First-principles data

* InGaZnO₄ (amorphous, low density, 5.53 g/cm³), O atom (neighbours Ga at 1.84 Å (which has 3 O), Zn at 1.95 Å (4 O), In at 2.16 Å (6 O); 3.06 Å from the defect) at an O vacancy (charge 0; the missing O was bonded to 1 In, 2 Ga and 1 Zn; nearest metals Ga at 1.7 Å, Zn at 1.8 Å, In at 2.4 Å, Ga at 2.5 Å and Ga at 3.4 Å): r2SCAN (remark: not checked against measurements; a learned potential made the glass; with the core hole its sign may differ) initial-state O 1s binding-energy shift (relative to its element's mean in the defect-free film) -0.78 eV, initial-state O 1s binding-energy shift (relative to the same atom without the defect) -0.34 eV